CCSD(T)//ωB97X-D3(BJ) gives the gas-phase dissociation SiMe2(OH)2 → SiMe(OH)2 + CH3 (remark: not checked against measurements) a bond dissociation energy at 0 K of 4.06 eV.
B2GP-PLYP-D3(BJ)//ωB97X-D3(BJ) gives the gas-phase dissociation AlCl2(dmp) → AlCl(dmp) + Cl (dmp: 3-dimethylaminopropyl) (remark: not checked against measurements) a bond dissociation energy at 0 K of 5.41 eV.
PBE0-D3(BJ)//ωB97X-D3(BJ) predicts that cleavage of the WSCl3–Cl bond in gas-phase WSCl4 (remark: not checked against measurements) has a bond dissociation energy at 0 K of 2.94 eV.
ωB97M-V//ωB97X-D3(BJ) gives the gas-phase dissociation InCl3(OMe2) → InCl2(OMe2) + Cl (remark: not checked against measurements) a bond dissociation energy at 0 K of 3.99 eV.